With r2SCAN meta-GGA, we obtain for monoclinic ZrTa$_3$Pt$_2$Ge$_4$ [No. 8] (+1% strain along [001], no Poisson relaxation) an average distance from each atom to its closest neighbor of 2.559 Å, a minimum distance from Ge to its nearest neighbors of 2.397 Å and a distance from germanium to the furthest atom in its first coordination sphere of 2.961 Å.
With DFT-LDA, we obtain for monoclinic YAgSe$_2$ [No. 12] an electron effective mass m* of 0.18 m₀.